Computed values

Formula, Symmetry, Case, Method, Remark, Result, experiment
YFeF6, C2/m, -, SCAN+rVV10, doubtful, electron band mass 6.46 m_0, -
2H delafossite AgAlO₂, -, "Tl_Al, site fraction 1/8", r²SCAN+rVV10, -, substitution energy 8.51 eV, -
chalcopyrite ZnSiAs₂, -, -, hybrid DFT (HSE06), -, calculated largest eigenvalue gap in the neighborhood of the Fermi level 1.840 eV; calculated energy of the lowest unoccupied state relative to the highest occupied state 1.840 eV, "band gap 1.7 eV (chalcopyrite, 298 K)"
Ag3Te, I4/mmm, -, EV93, -, average DOS within approximately ±0.2 eV of the Fermi level 0.161 states/eV per atom, -